Calculated properties

amorphous SiO₂ with an areal fluorine density of 4.1 atoms/nm², etch step (*O)SiF3 + CF2(g) → SiF3-CF2-*O (CF2 inserting into the Si-O back bond; once the site has reacted with 2 HF), initial-state d(Si–F) = 1.56, 1.57, 1.57 Å, d(Si–O) = 1.60 Å, broken bond 1.60 Å, 1.45 nm² surface cell by r2SCAN+rVV10 (remark: one patch of a glass that a learned potential made; one site of one small amorphous model; the surface is metastable, as it has a lower form; charges from the smooth valence density) -> total QTAIM charge of the gas-derived atoms with the reaction products adsorbed -0.11 e